DFT results

Calculations on an ordered monolayer of the alkyne C6H10 (R-C≡CH → RCC* + ½ H2, R = butyl) on (111) face of bare iridium (5.24 molecules per nm², 1 per cell) with rev-vdW-DF2 (remark: this kind of calculation missed its lab check; such tilts were far too large) yield an angle between the chain axis and the surface normal of 12 degrees.
Calculations on an ordered monolayer of the alkene C14H28 (Ge-H* + R-CH=CH2 → Ge-CH2CH2R*, R = dodecyl) on H-passivated Ge(111) surface with one H per top-layer Ge (3.61 molecules per nm², 1 per cell) with rev-vdW-DF2 (remark: this kind of calculation missed its lab check; such tilts were far too large) yield an angle between the chain axis and the surface normal of 51 degrees.
Calculations on an ordered monolayer of the sulfonic acid C10H5F17O3S (R-SO3H → RSO3* + H*, R = 1H,1H,2H,2H-perfluorodecyl, H* on a surface anion) on bare monoclinic HfO2(001) (3.79 molecules per nm², 1 per cell) with rev-vdW-DF2 (remark: this kind of calculation missed its lab check; such tilts were far too large) yield an angle between the chain axis and the surface normal of 21 degrees.
Calculations on an ordered monolayer of the phosphonic acid C7H9O3P (R-PO(OH)2 → RPO3H* + ½ H2, R = benzyl) on bare Ag(111) (3.47 molecules per nm², 1 per cell) with rev-vdW-DF2 (remark: this kind of calculation missed its lab check; such tilts were far too large) yield an angle between the chain axis and the surface normal of 65 degrees.
Calculations on an ordered monolayer of the thiol C6H5F9S (R-SH → RS* + ½ H2, R = 1H,1H,2H,2H-perfluorohexyl) on (110) face of bare tantalum (3.26 molecules per nm², 1 per cell) with rev-vdW-DF2 (remark: this kind of calculation missed its lab check; such tilts were far too large) yield an angle between the chain axis and the surface normal of 42 degrees.
Calculations on an ordered monolayer of the phosphonic acid C4H11O3P (R-PO(OH)2 → RPO3H* + ½ H2, R = butyl) on bare ZrN(100) (3.18 molecules per nm², 1 per cell) with rev-vdW-DF2 (remark: this kind of calculation missed its lab check; such tilts were far too large) yield an angle between the chain axis and the surface normal of 68 degrees.
With rev-vdW-DF2, we obtain for an ordered monolayer of the alkyne C12H5F17 (R-C≡CH → RCC* + ½ H2, R = 1H,1H,2H,2H-perfluorodecyl) on (111) face of bare platinum (3 molecules per nm², 1 per cell) (remark: this kind of calculation missed its lab check; such tilts were far too large) an angle between the chain axis and the surface normal of 47 degrees.
With rev-vdW-DF2, we obtain for an ordered monolayer of the thiol C11H22S (R-SH → RS* + H*, R = undec-10-enyl, H* on a surface anion) on adsorbate-free AlN(10-10) (3.24 molecules per nm², 1 per cell) (remark: this kind of calculation missed its lab check; such tilts were far too large) an angle between the chain axis and the surface normal of 53 degrees.
Calculations on an ordered monolayer of the carboxylic acid C5H10O2 (R-COOH → RCOO* + ½ H2, R = butyl) on bare Pd(111) (3.81 molecules per nm², 1 per cell) with rev-vdW-DF2 (remark: this kind of calculation missed its lab check; r2SCAN+rVV10's magnetism here may be an artefact; such tilts were far too large) yield an angle between the chain axis and the surface normal of 73 degrees.
With rev-vdW-DF2, we obtain for an ordered monolayer of the phosphonic acid C6H2F5O3P (R-PO(OH)2 → RPO3H* + ½ H2, R = pentafluorophenyl) on (100) face of bare copper (2.63 molecules per nm², 1 per cell) (remark: this kind of calculation missed its lab check; such tilts were far too large) an angle between the chain axis and the surface normal of 16 degrees.
With rev-vdW-DF2, we obtain for an ordered monolayer of the carboxylic acid C7H5F9O2 (R-COOH → RCOO* + H*, R = 1H,1H,2H,2H-perfluorohexyl, H* on a surface anion) on wurtzite ZnO, clean (10-10) surface (1.99 molecules per nm², 1 per cell) (remark: this kind of calculation missed its lab check; such tilts were far too large) an angle between the chain axis and the surface normal of 83 degrees.